crystal; symmetry; system; theory; remark; result
GaAs (gallium arsenide); F-43m; substitutional Cr on the Ga site at the As core of the Lomer edge dislocation, Burgers vector 1/2⟨110⟩, line along ⟨110⟩, glide plane (001), core structure: 5/7 ring, one defect per 16.0 Å of line; HSE06 on r2SCAN geometries; "not checked against measurements; the crystal between the cell's cores is strongly sheared"; "equilibrium charge state q at the dislocation core for EF = E_VBM + 47% of Eg -1 e; stable q (bulk site, EF 47% of the way from VBM to CBM) -1 e; +1/0 charge-state transition energy in the bulk crystal, away from the dislocation, referenced to the bulk valence band edge 0.09 eV; 0/-1 charge-state transition energy in the bulk crystal, away from the dislocation, referenced to the bulk valence band edge 0.62 eV"
adsorbed Al monomer on compressively strained Pt(111) (1.5%, biaxial); -; -; transition-state theory on r2SCAN+rVV10; "not checked against measurements; the program warned about an electronic state"; "adatom hop rate per path along the easy diffusion direction at 25 °C 3e+08 s⁻¹; adatom hop rate per path along the easy diffusion direction at 100 °C 2.1e+09 s⁻¹; adatom hop rate per path along the easy diffusion direction at 250 °C 1.9e+10 s⁻¹; adatom hop rate per path along the easy diffusion direction at 400 °C 6.5e+10 s⁻¹"
wurtzite beryllium oxide; P6_3mc; interstitial nitrogen (N_i), charge state -1; HSE06 (partly with r2SCAN force constants) + T-matrix; "not checked against measurements; the defect's scattering is probably a little low; a charged defect's resonance can depend on the cell's size"; lowest-lying phonon scattering resonance frequency, phase-shift derived, sharp or broad 6.1 THz
α-cristobalite SiO2(101) slab with 4.9 single Si–OH groups per square nanometer of surface; -; "reaction O-SiH2(NEt2)* + OH → O-SiH2(NEtCHMe)* + H2O (hydrogen abstraction by a radical; following O-H* + SiH2(NEt2)2 → O-SiH2(NEt2)* + HNEt2; the grafted Si is bonded to one O of the surface), in-plane supercell area of 1.63 nm²"; r2SCAN+rVV10; not checked against measurements; "E_rxn (non-interacting reactants to non-interacting products) -1.15 eV; energy change on going from infinitely separated reactants to surface-bound products, before any desorb -1.40 eV; volatile by-product desorption energy 0.25 eV"
t-phase Hf0.5Zr0.5O2 (space group P42/nmc) with 6.25 cation% Ba and 6.25 cation% W; -; fully relaxed Hf14Zr14Ba2W2O64 supercell, one special quasi-random structure; HSE; "not checked against measurements; the tetragonal cell is distorted, and is tetragonal only on average"; "minimum pseudocubic lattice parameter 5.140 angstrom; intermediate pseudocubic lattice parameter 5.158 angstrom; length of the longest pseudocubic cell edge 5.232 angstrom"
alpha-aluminum oxide; R-3c; substitutional lanthanum on the aluminum site neighboring substitutional germanium on the aluminum site (La_Al–Ge_Al), charge -1, atom: Ge with 6 O at 2.04 to 2.32 Å, part of the defect; HSE06 ΔSCF on r2SCAN geometries; such values missed their lab check; Ge 2p core-level binding energy shift relative to substitutional Ge on the Al site in charge state +1 -2.91 eV
hexagonal germania; -; substitutional tin on the germanium site (Sn_Ge); HSE; "the carriers may be the host's own; a charge may not be stable"; most positive thermodynamically stable charge state 2 e
ligand-exchange pathway from RhF6 + Ga(CH3)3 to Rh(CH3)F5 + Ga(CH3)2F in the gas phase; -; -; ωB97X-D3(BJ); -; "transition-state entropy at 298 K and 1 bar (relative to the separated reactants, quartet path, step 1 of 2) -142.6 J/(mol K); zero-point contribution to the transition-state enthalpy (relative to the separated reactants, quartet path, step 1 of 2) -2.0 kJ/mol"
intermediate of the gas-phase ligand exchange Mo(CH2CHCH2)Cp(CO)2 + TiCl4 → MoCpCl(CO)2 + Ti(CH2CHCH2)Cl3; -; S = 0, new bonds formed and old bonds not yet broken; r2SCAN-D4//ωB97X-D3(BJ); not checked against measurements; 298 K enthalpy referenced to the isolated reactants 84.4 kJ/mol
an O vacancy with added H near the interface of amorphous ZrO2 on amorphous Al2O3; -; 0.1 Å into the amorphous Al2O3 from interface 1; r²SCAN; "one site in one model; shallow levels aren't counted; the passivant doesn't stay bonded at the defect; the defect moves or rebonds away from this site; includes a wider rearrangement of the stack"; "preferred charge state for a Fermi level at the valence band top of amorphous ZrO2 3 e; equilibrium charge state at EF = EC in a-ZrO2 -1 e"
near-interface V_O–H complex for SiO2 on Si0.5Ge0.5(001) pseudomorphically strained to Si; -; depth in Si0.5Ge0.5 = 0.3 Å, relative to interface 1; r²SCAN; "one site in one model; not checked against measurements"; "H dissociation energy to an interstitial site 8.4 Å into Si0.5Ge0.5, EF at EV of Si0.5Ge0.5 (positive if bound) 1.11 eV; energy to release H into an interstitial site 8.4 Å into Si0.5Ge0.5, Fermi level mid-gap in Si0.5Ge0.5 0.90 eV; binding energy (bound if positive) versus interstitial H at a depth of 8.4 Å in Si0.5Ge0.5, Fermi energy at the CBM of Si0.5Ge0.5 0.90 eV"
reaction Ru(CH2CHCH2)2(cod)* → Ru(CH2CHCH2)(cod)* + CH2CHCH2* on Ru(0001) precovered with 7.5 NH per nm²; -; 1.59 nm² cell, cod: 1,5-cyclooctadiene; optB88-vdW//rev-vdW-DF2; "the same calculation in rev-vdW-DF2 missed its lab check on clean surfaces' barriers; the layer has a lower arrangement that the search missed"; "forward activation barrier from the adsorbed reactant 1.32 eV; transition-state energy relative to the gas-phase reactant 0.26 eV"
ZB indium phosphide; -; substitutional titanium on the indium site (Ti_In), charge +1, atom: In with 4 P at 2.55 to 2.61 Å, 4.2 Å from the defect; HSE06 ΔSCF on r2SCAN geometries; "such values missed their lab check, which had only other elements; one k-point can split like atoms by about 0.3 eV"; In 3d core-level shift relative to the perfect crystal 0.29 eV
3C-silicon carbide; F-43m; substitutional platinum on the silicon site (Pt_Si), lowest formation energy configuration for each q; HSE; "the spin is unsure; not checked against measurements"; "relaxation volume ΔV_rel of the -1 charge state, Fermi energy at the valence band edge 7.4 Å3; relaxation volume for q = -1, EF at the CBM 7.8 Å3; ∂E^f/∂ε_biax, (001) plane, tensile ε > 0, q = -1, EF = VBM -142 meV/%; formation energy strain slope, uniaxial tension ∥ [110], q = -1, EF − E_VBM = 0 -75 meV/%"
amorphous InZnO_x (In/Zn = 1/2); -; "H atom (neighbours Zn at 1.60 Å (which has 3 O), Zn at 1.71 Å (3 O); nearest O at 2.63 and 2.75 Å) at an O vacancy holding one H (charge -1; as H on metal; the missing O was bonded to 1 In and 3 Zn; nearest metals Zn at 1.9 Å, Zn at 2.1 Å, In at 2.3 Å, Zn at 2.4 Å and Zn at 2.8 Å)"; r²SCAN; "such values missed their lab check, which had only other elements; a learned potential made the glass; it may ionize in a larger cell; metals trap two of the electrons, and in HSE06 such forms are almost never as stable as charge +1"; "electric quadrupole coupling constant C_Q of the ²H nucleus 0.062 MHz; electric-field-gradient (EFG) asymmetry η 0.42"
MgF2(110); -; top Mg atom (originally bonded to 5 F) carrying 1 CH3CN, surface area of 1.58 nm² per cell; r2SCAN+rVV10; -; "Bader partial charge on the magnesium atom 1.79 e; combined Bader charge of the ligands 0.03 e; outward shift of the Mg atom 0.14 angstrom; shortest Mg–surface bond length 1.98 angstrom; residual coordination number of the Mg atom to the surface 5"
hafnon (hafnium silicate); -; substitutional barium on the silicon site (Ba_Si); r2SCAN with HSE06 band edges; "a charge may not be stable; the host's gap may be too narrow; the carriers probably lie mostly on the host's atoms"; "triple donor level (3+/2+) above Ev 0.91 eV; triple donor level (3+/2+) below Ec 6.34 eV; double donor level (2+/+) above Ev 0.93 eV; double donor level (2+/+) below Ec 6.32 eV"
amorphous GaZnO_x (Ga/Zn = 1/1); -; O atom (bonded to 2 Ga and 1 Zn at 1.82 to 1.95 Å) (the lower in coupling of 2 such), pristine, quenched model 6; r²SCAN; "such values missed their lab check; a learned potential made the glass"; "C_Q(¹⁷O) 5.63 MHz; electric-field-gradient (EFG) asymmetry η 0.36"
diamond cubic silicon; -; substitutional potassium atom (K_Si), neutral, off-center K, 1 unpaired electron, defect concentration 1×10²⁰ cm⁻³; PBEsol (partly with r2SCAN force constants) + T-matrix and Boltzmann transport; "the same calculation in r2SCAN missed its lab check; leaves out scattering by the defect's spin or reorientation; from a small supercell, whose images affect the defect strongly; rough, as an atom is too loosely held to be harmonic; rough, as it relaxed to another structure than r2SCAN's; that move may be an artifact of one k-point; sensitive to a small gap between the defect's levels"; "κ_lat at 300 K with boundary scattering (L = 20 nm) 9.62 W m-1 K-1; κ_lat at 300 K with boundary scattering (L = 100 nm) 15.1 W m-1 K-1; κ_lat at 300 K with boundary scattering (L = 1000 nm) 20.1 W m-1 K-1"
Ni(iPr-amd)2* → Ni(CH3CH(CH3)NC(CH3)NC(CH3)CH3)(iPr-amd)* + H* on Al/Ni-terminated NiAl(110) at a CH3CH(CH2)CH3 precoverage of 1.8 nm⁻²; -; 1.64 nm² cell, iPr-amd: N,N'-diisopropylacetamidinate; harmonic transition-state theory on RPBE//rev-vdW-DF2; "any barrier to entering the layer is left out; may be too fast, as any rise to the separated fragments isn't counted"; common logarithm of the reaction probability per surface collision from the gas phase at 300 °C, layer blocking not included -39.0
aqueous HF with H3O⁺ cleaving the Si-O bond of Si(C(CH3)3)(OH)2-OSiH3 (low-k film or silane monolayer, cluster model); -; associative mechanism, 3 additional explicit waters, preformed etchant complex at 1 mol/L; ωB97M-V/SMD//B3LYP-D4; this method missed its lab check; ΔG of the product complex vs. separated reactants (25 °C) 8.2 kJ/mol
the gas-phase ligand exchange Rh(acac)(cod) + SiH(CH3)3 → RhH(cod) + Si(CH3)3(OC(CH3)(CHC(CH3)(O))); -; acac: acetylacetonate, cod: 1,5-cyclooctadiene; ωB97X-D3(BJ); -; "entropy of the singlet transition state relative to the separated reactants at 298 K and 1 bar -179.7 J/(mol K); zero-point energy correction to the activation enthalpy from separated reactants (singlet pathway) 3.4 kJ/mol"
gas-phase dissociative electron attachment e⁻ + Hf(NMe2)3(O2CH) → Hf(NMe2)3 + O2CH⁻; -; -; r2SCAN-D4//ωB97X-D3(BJ); not checked against measurements; 0 K thermochemical threshold energy 2.39 eV
Si on Ni's site in amorphous Ni50Zr50; -; mean over sites; RPBE on r2SCAN geometries; "not checked against measurements; a learned potential made the glass; only 2 sites gave a value; sites were chosen for an easy hop of the host's atom"; "binding energy to a neighboring Ni vacancy (positive = attractive) 0.05 eV; ΔE‡ for the hop into a neighboring Ni vacancy 0.70 eV"
amorphous GaZnO_x (Ga/Zn = 2/1); -; "O atom (neighbours Ga at 1.89 Å (which has 4 O), Ga at 1.91 Å (4 O), Ga at 1.96 Å (5 O); 2.47 Å from the defect) at an O vacancy (charge +2; the missing O was bonded to 3 Ga; nearest metals Ga at 2.2 Å, Ga at 2.2 Å, Ga at 2.8 Å, Ga at 3.3 Å and Zn at 3.4 Å), 1 eV broadening, energies calibrated against the measured ZnO peak"; r2SCAN with half a core hole; "not checked against measurements; a learned potential made the glass; includes a lasting rearrangement of the glass"; "peak absorption cross section at the oxygen K edge (1st peak out of 3) 1.02 Mb; O K-edge absorption cross section at the 2nd of 3 peaks 0.97 Mb; O K-edge absorption cross section at the 3rd of 3 peaks 0.87 Mb"
HfO2/SiO2 dielectric stack on the (001) surface of Si0.75Ge0.25 constrained in plane to the Si lattice constant; -; "added B atom (bonded to 1 O at 1.33 Å and 2 Ge at 2.07 to 2.08 Å; 0.9 Å into the Si0.75Ge0.25 from the Si0.75Ge0.25/SiO2 interface at the channel's lower face) at a Si dangling bond (backed by two Ge and one O) with B in place of the Si (charge 0; 0.9 Å into the Si0.75Ge0.25 from the Si0.75Ge0.25/SiO2 interface at the channel's lower face) in a stack"; HSE; "one small model of the interface; the alloy is an ordered stand-in"; B IAO charge (ground state) 0.08 e
wurtzite aluminum nitride; -; substitutional magnesium on the aluminum site neighboring substitutional magnesium on the aluminum site (Mg_Al–Mg_Al), charge 0, spin 1, about Cs symmetry, nucleus: N with 2 Al at 1.87 Å and 2 Mg at 2.02 to 2.19 Å, with the most spin; r2SCAN on HSE06 geometries; in a test radical the isotropic part was over 25% off the all-electron value; "¹⁴N isotropic hyperfine coupling constant 16.8 MHz; ¹⁴N anisotropic hyperfine constant b (A∥ = a + 2b) 15.4 MHz"
elementary step HfBr4(ads) + SiH3(ads) → HfBr3(ads) + SiH3Br(ads) on Si-terminated HfSi(210) (b < c < a axis setting); -; -; r2SCAN+rVV10//rev-vdW-DF2; "the same calculation in rev-vdW-DF2 missed its lab check; close to its periodic image, so may depend on the cell's size; a lower minimum lies just before the saddle"; activation energy relative to the separately adsorbed reactants 1.44 eV
gaseous TaO(OH)(OtBu)2⁺; -; doublet, cation of: bis(tert-butoxo)(hydroxo)oxotantalum; ωB97X-D3(BJ); -; "center-to-ligand d_min(Ta–O) 1.810 angstrom; maximum Ta–O distance (central atom to ligand) 1.921 angstrom; smallest oxygen–tantalum–oxygen angle 105 °; maximum O-Ta-O angle 113 °"
transition state of the gas-phase ligand exchange Ru(CH3)Cp(CO)2 + GeH4 → RuHCp(CO)2 + GeH3CH3; -; singlet pathway, elementary step 1 of 2; ωB97X-D3(BJ); -; "magnitude of the imaginary wavenumber 147 1/cm; d(Ru–Ge) of the additional bond between the reactants 2.49 angstrom; Mayer bond order of the additional Ru–Ge bond between the two reactants 0.71; overall charge on the first reactant's atoms by Hirshfeld (stockholder) partitioning -0.01 e"
AlH3(N(CH3)3) adsorbed on Al/Cu-terminated θ-CuAl2(101); -; -; optB88-vdW//rev-vdW-DF2; "the same calculation in rev-vdW-DF2 missed its lab check; a bond is so stretched that an adsorbate may be little more than its pieces"; "ΔE_ads (negative for stable adsorption) -1.16 eV; ΔE_form (ref. Al(s), CH4(g), NH3(g), H2(g)) 1.23 eV"
amorphous InGaZnO_x (In/Ga/Zn molar ratio 4/1/1); -; O atom (bonded to 2 In and 1 Zn at 1.93 to 2.12 Å), pristine, quenched model 7; HSE06 on r2SCAN geometries; "such values missed their lab check; a learned potential made the glass"; C_Q(¹⁷O) 3.89 MHz